Simulation summary

mBEEF gives MgZrCu₄ in F4̄3m an atomic volume of 14 Å3/atom.

r2SCAN gives CMn₂ in P3̄m1 an atomic volume of 10 Å3/atom.

LDA gives CS2 in P42/mnm an atomic volume of 23 Å3/atom.

PBEsol gives ThBi in R3̄m (-2% uniaxial strain along [0001]) an atomic volume of 30 Å3/atom.